Simulation summary

Compound, Space group, Case, Theory, Cell volume per atom [Å³ per atom]
ordered Si0.5Ge0.5TeI, #2, -, r2SCAN+rVV10, 35.9
CdZn2Se3, #156, at 1.5 GPa, r2SCAN, 24.1
B2CSe, #122, -, PET-OMat-S (machine-learned potential), 9.9
ZnAl2TiO6, #146, -, LDA, 9.1